{"formula": "orthorhombic TaPt6Pb", "sg": "Amm2", "case": "-0.5% equibiaxial strain in (100)", "xc": "EAM (force field)", "remark": "doubtful: it relaxed to a cell whose proportions differ from the given one's by over 8%", "atomic volume [Å³/atom]": 17.8}
{"formula": "orthorhombic Ti2NbVSi4", "sg": "Pmmm", "xc": "DFT (r2SCAN)", "atomic volume [Å³/atom]": 14.4}